r2SCAN+rVV10 with HSE06 band edges predicts that SnO2 (100) with a Ba3P14 (010) overlayer, lattice match 2 has a valence offset (film less substrate) of 2.41 eV and a conduction offset (film less substrate) of 1.99 eV.

r2SCAN+rVV10 with HSE06 band edges predicts that WSe2 (0001) with a hexagonal BN (0001) overlayer, lattice match 2 has a valence offset (film less substrate) of -1.78 eV and a conduction offset (film less substrate) of 2.33 eV.

r2SCAN+rVV10 with HSE06 band edges gives BeO (11-20) with a SiC (110) [F-43m] overlayer a valence offset (film less substrate) of 3.23 eV and a conduction offset (film less substrate) of -4.14 eV.

r2SCAN+rVV10 with HSE06 band edges gives SrTiO3 (100) with a Rb2S3 (010) overlayer a valence offset (film less substrate) of 1.60 eV and a conduction offset (film less substrate) of 0.658 eV.

r2SCAN+rVV10 with HSE06 band edges gives F-43m InAs(110) on Fm-3m PbF2(110) a valence offset (film less substrate) of 3.28 eV and a conduction offset (film less substrate) of -1.86 eV.

r2SCAN+rVV10 with HSE06 band edges predicts that CuAlS2 (103) with a Ba2PCl (0001) overlayer has a valence offset (film less substrate) of 1.40 eV and a conduction offset (film less substrate) of 0.0753 eV.

r2SCAN+rVV10 with HSE06 band edges predicts that Im-3 CoSb3(110) on Pm-3m RbHgF3(110) has a valence offset (film less substrate) of 1.78 eV and a conduction offset (film less substrate) of 0.351 eV.

r2SCAN+rVV10 with HSE06 band edges gives CdAs2 (100) with a hexagonal CdS (10-10) overlayer a valence offset (film less substrate) of -1.87 eV and a conduction offset (film less substrate) of -0.587 eV.

r2SCAN+rVV10 with HSE06 band edges gives Fm-3m SnTe(110) on P42/mnm TiO2(110), fit 2 a valence offset (film less substrate) of 3.34 eV and a conduction offset (film less substrate) of 0.222 eV.

r2SCAN+rVV10 with HSE06 band edges predicts that Si (110) with a Na2O (110) overlayer, lattice match 3 has a valence offset (film less substrate) of -3.17 eV and a conduction offset (film less substrate) of -0.694 eV.

r2SCAN+rVV10 with HSE06 band edges gives P4/nmm LaOF(001) on P4mm BaTiO3(100) a valence offset (film less substrate) of 0.803 eV and a conduction offset (film less substrate) of 3.91 eV.

r2SCAN+rVV10 with HSE06 band edges gives BaSnO3 (100) with a cubic CuI (110) overlayer, lattice match 3 a valence offset (film less substrate) of 2.36 eV and a conduction offset (film less substrate) of 2.33 eV.

r2SCAN+rVV10 with HSE06 band edges predicts that AlF3 (0001) with a trigonal SiO2 (10-10) overlayer, lattice match 3 has a valence offset (film less substrate) of 2.27 eV and a conduction offset (film less substrate) of -0.608 eV.

r2SCAN+rVV10 with HSE06 band edges predicts that Ba2CaWO6 (001) with an AlAs (110) overlayer has a valence offset (film less substrate) of 2.42 eV and a conduction offset (film less substrate) of 0.158 eV.

r2SCAN+rVV10 with HSE06 band edges predicts that Pnma SnSe(100) on P63/mmc InSe(0001) has a valence offset (film less substrate) of 0.948 eV and a conduction offset (film less substrate) of 0.809 eV.

r2SCAN+rVV10 with HSE06 band edges gives PbF2 (110) with a Na2HgO2 (001) overlayer, lattice match 2 a valence offset (film less substrate) of 1.74 eV and a conduction offset (film less substrate) of -0.901 eV.